Computed values

Ir$_{2}$Mg$_{3}$Sr$_{2}$ (C2/m) was studied in r²SCAN (remark: metallic, and in good metals electrons carry most of the heat), where its bulk over shear modulus equals 2.05, its longitudinal sound speed equals 3.78 km/s, its transverse sound speed equals 2.06 km/s, its mean sound speed equals 2.30 km/s, its Debye temperature equals 238 K and its minimum lattice thermal conductivity equals 0.53 W/(m K).

AgMoCl4 (C2/c) was studied in r²SCAN+U+rVV10 shifted to the HSE06 gap, where its refractive index at 589 nm (nearly perpendicular to the bc plane) equals 2.00, its refractive index at 589 nm (at 7° from c) equals 2.11 and its refractive index at 589 nm (nearly perpendicular to the ac plane) equals 2.11.